{"formula": "ScRhAl2", "sg": "Cmcm", "xc": "DFT (PBEsol)", "crystallographic density Dx [g cm⁻³]": 5.00, "formation energy with respect to competing phases [meV atom⁻¹]": 52, "DOS at EF [per eV per atom]": 0.63}
{"formula": "cubic Co2AlSi", "sg": "Fm-3m", "xc": "DFT (r2SCAN)", "magnetization M [μB/atom]": 0.3}
{"formula": "monoclinic AgZnGaS3", "sg": "Cm", "xc": "DFT (r2SCAN)", "crystallographic density Dx [g cm⁻³]": 4.49, "formation energy with respect to competing phases [meV atom⁻¹]": 22, "crystal binding energy relative to isolated atoms [eV atom⁻¹]": 3.39}
{"formula": "triclinic Li8Al6Ti6TaNb9O50", "sg": "P1", "xc": "DFT (r2SCAN)", "V/N [Å^3/atom]": 12}
{"formula": "NiCrO2", "sg": "P21/m", "case": "double counting: fixed, bands: r2scan, kelvin: 600", "xc": "r2SCAN+DMFT at 600 K with a fixed double counting", "relative change in resistivity for a tenfold reduction in the assumed scattering rate [%]": 17, "paramagnetic PF (DMFT, 600 K) [μW/(cm K²)]": 4.7, "κel (DMFT, PM phase, T = 600 K) [W/mK]": 1.9}
{"formula": "triclinic ThWO5", "sg": "P-1", "xc": "r2SCANh, of the electrons alone, at long wavelengths", "optical anisotropy Δn": 0.180, "n": 2.133}
{"formula": "orthorhombic La2ZrSe5 (001)", "sg": "Pnma", "xc": "r2SCAN+rVV10", "ionization energy [eV]": 5.9}
{"formula": "ZnGa2GeAs4", "sg": "I-42m", "case": "carriers: electrons", "xc": "PBEsol, with HSE06's band energies", "acoustic phonon contribution to electron resistivity (to the nearest 5%) [%]": 10, "electron density-of-states effective mass (HSE06) [m_e]": 0.06}